| compound | symmetry | theory | result |
|---|---|---|---|
| hexagonal Nb3N2 | P63/mmc, no. 194 | r2SCAN | volumetric mass density 8.21 g/cc; energy above the lowest-energy combination of other phases 161 meV/atom; E_coh per atom 6.78 eV atom⁻¹; DOS at E_F 0.56 per eV per atom |
| monoclinic AlMn2Ge2 | P21/m, no. 11 | r2SCAN | volumetric mass density 6.03 g/cc; energy above the lowest-energy combination of other phases 106 meV/atom; E_coh per atom 3.65 eV atom⁻¹; DOS at E_F 0.39 per eV per atom |
| Au3IrOF4 | P21 | r2SCAN | volumetric mass density 10.20 g/cc; E_coh per atom 3.58 eV atom⁻¹; DOS at E_F 0.08 per eV per atom |
| orthorhombic BaB3C2N | Cmcm, no. 63 | r2SCAN | volumetric mass density 3.65 g/cc; energy above the lowest-energy combination of other phases 6 meV/atom; E_coh per atom 6.44 eV atom⁻¹; DOS at E_F 0.03 per eV per atom |
| Cu2Ru2O5 | P4/mmm | r2SCAN | volumetric mass density 5.70 g/cc; energy above the lowest-energy combination of other phases 320 meV/atom; E_coh per atom 4.49 eV atom⁻¹; DOS at E_F 0.36 per eV per atom |
| MgScN | P4/nmm | r2SCAN | volumetric mass density 3.08 g/cc; energy above the lowest-energy combination of other phases 860 meV/atom; E_coh per atom 4.10 eV atom⁻¹; DOS at E_F 0.13 per eV per atom |
| Mn3CoAlGe | P4mm | r2SCAN | volumetric mass density 6.49 g/cc; energy above the lowest-energy combination of other phases 105 meV/atom; E_coh per atom 3.83 eV atom⁻¹; DOS at E_F 0.39 per eV per atom |
| Sr2CaH6 | P-62m | r2SCAN | volumetric mass density 3.01 g/cc; energy above the lowest-energy combination of other phases 14 meV/atom; E_coh per atom 2.84 eV atom⁻¹ |